hybrid DFT (HSE06) run on GaP, Pt(Ga), charge +1, spin 1, about Cs symmetry, nucleus: P with 4 Ga at 2.36 Å, 5.95 Å from the atom with the most spin, mean of 2 alike (remark: the ground state is unsure; the isotropic part lacks core polarization) finished: eigenvalue of A(³¹P) closest to zero = 17.3 MHz, ³¹P hyperfine parameter Ayy (principal value of intermediate magnitude) = 17.7 MHz, strongest principal phosphorus-31 hyperfine coupling = 32.7 MHz